Simulation summary

formula	symmetry	case	theory	remark	result
KAg2VO4	I-42m, #121	(100)-oriented surface, 14.5 Å film	hybrid DFT (HSE06)	-	surface energy 0.32 J/m2
Ti4Cu2O	Fd-3m	-	PBEsol+DMFT	-	largest lasting moment of a d shell in the paramagnet 0.432 μB; largest instantaneous moment of a d shell 1.687 μB
InAl5N5P	P3m1, #156	-	hybrid DFT (HSE06)	-	density of states within about 0.4 eV of the Fermi level 0.037 states/eV per atom
MgLaCuP2	P3m1, #156	-	DFT (r2SCAN)	-	electron effective mass 0.53 m_e
NbN	P-62m	neutral N vacancy, 36-atom cell	DFT (LDA)	-	density of states within about 0.4 eV of the Fermi level 0.255 states/eV per atom
beta-molybdenum digermanide	-	tantalum at the molybdenum position, 1 in 9	AM05	doubtful: it includes the strain energy of another functional's geometry	substitution energy 0.02 eV
Hf2Ti3C4	C2/m, #12	-	hybrid DFT (HSE06)	-	density of states within about 0.4 eV of the Fermi level 0.204 states/eV per atom
BeCd4Te5	I-4, #82	zinc at the cadmium position, 1 in 12	hybrid DFT (HSE06)	doubtful: it includes the strain energy of another functional's geometry	substitution energy 0.00 eV
Y3PdPtCd4	Cm, #8	-	DFT (LDA)	doubtful: it includes the strain energy of another functional's geometry	energy of mixing from Y3Pd2Cd4 and Y3Pt2Cd4 in the C2/m structure -0.399 meV/atom
GdMn2Si2	I4/mmm	-	SOGGA	-	density of states within about 0.2 eV of the Fermi level 0.541 states/eV per atom; spin polarisation near the Fermi level -7.32 %; largest spin moment on one atom 6.771 μB
MgLa5Sc2	I4mm, #107	manganese at the magnesium position, 1 in 4	DFT (PBEsol)	-	density of states within about 0.4 eV of the Fermi level 1.333 states/eV per atom; spin polarisation near the Fermi level -0.64 %; net spin moment of the cell 3.393 μB; largest spin moment on one atom 4.029 μB
pyrite-type ruthenium(IV) oxide	-	arsenic at the ruthenium position, 1 in 8	BEEF-vdW	doubtful: it includes the strain energy of another functional's geometry	substitution energy 1.22 eV
Hf6C3O2	C2/m, #12	-	r2SCAN+rVV10	-	density of states within about 0.4 eV of the Fermi level 0.269 states/eV per atom
AcOH	F-43m, #216	(110)-oriented surface, 4.1 Å film	DFT (r2SCAN)	-	computed band gap 3.60 eV
Ta2TiC3	P-3m1, #164	silicon at the carbon position (site 4 of 4), 1 in 24	HSE12	-	density of states within about 0.4 eV of the Fermi level 0.219 states/eV per atom
Y2Pt4Al3Sn	C222	Co substituting for Pt (site 1 of 3), 1 in 12	DFT (PBEsol)	-	lattice constant a 5.866 Å; lattice constant b 5.866 Å; lattice constant c 10.74 Å; mean distance from the doped site to its 4 nearest neighbours 2.393 Å; change in volume per atom -0.908 %
α-iron disilicide	-	aluminum at the silicon position, 1 in 36	MACE-MPA-0 (machine-learned potential)	-	substitution energy -0.13 eV
TaMo2B2	P4/mbm, #127	(100)-oriented surface, 6.1 Å film	DFT (PBEsol)	-	work function 4.52 eV
MnPdPtO6	P312, #149	-	hybrid DFT (HSE06)	doubtful: it includes the strain energy of another functional's geometry	energy of mixing from MnPd2O6 and MnPt2O6 in the P-31m structure -2.910 meV/atom
CsVI3	P63/mmc, #194	neutral vanadium-site vacancy, 30-atom cell	r2SCAN+D3(BJ)	not the ground state	net spin moment of the cell 13 μB; largest spin moment on one atom 2.648 μB
ordered PbSe0.8Te0.2	I4/mmm, #139	(100)-oriented surface, 8.7 Å film	DFT (PBEsol)	-	surface energy 0.33 J/m2
Ti2RhPtAg2Al2	P-4m2, #115	-	hybrid DFT (HSE06)	-	density of states within about 0.4 eV of the Fermi level 0.456 states/eV per atom
ordered CuTe0.375Se0.125S0.5	P1, #1	-	hybrid DFT (HSE06)	-	computed band gap 0.00 eV
β-lead(IV) oxide	P42/mnm, #136	(110)-oriented surface, 14.1 Å film	DFT (r2SCAN)	-	ionization potential 7.78 eV